DFT results

added hydrogen atom in amorphous Ti$_{47}$N$_{33}$O$_{20}$, in one cell, at the highest saddle of the easiest endless path, with nearby atoms Ti 1.92, Ti 2.11, O 2.17, Ti 2.27, Ti 2.45 Å away by r²SCAN (remark: a learned potential made the glass) => imaginary vibrational wavenumber of the hydrogen atom in a frozen host matrix, lowest of three modes 324 cm^-1, frozen-host H vibrational frequency ν$_{2}$ (second of three in ascending order) 1061 cm^-1, H vib. freq. (highest of 3, fixed host) 1291 cm^-1